Simulation summary

r2SCAN run on hexagonal Rb2Si4O9 [P6_3/m] finished: mean energy of the longitudinal polar phonons = 70 meV
r2SCAN run on Mg6ScZr5N12 [I-4m2] finished: volume = 11.4 Å³/atom
r²SCAN+rVV10 run on Ba6GeO2 [C2/m] finished: volume = 37.9 Å³/atom
r2SCAN run on B2 VRu [Pm-3m] finished: shear modulus = 100 GPa, Young's modulus = 264 GPa